crystal	system	method	remark	vacancy-hop activation energy relative to W self-diffusion (migration barrier difference minus binding energy) [eV]
Pt_W in a-W2N	arithmetic mean over sites	r2SCAN	not checked against measurements; a learned potential made the glass; some hops end in hardly any well; some hops differ from the host atom's; sites were chosen for an easy hop of the host's atom	-0.87
Al_W in a-W64B20N16	arithmetic mean over sites	RPBE on r2SCAN geometries	not checked against measurements; a learned potential made the glass; other atoms move most in some hops; only 2 sites gave a value; sites were chosen for an easy hop of the host's atom	-0.79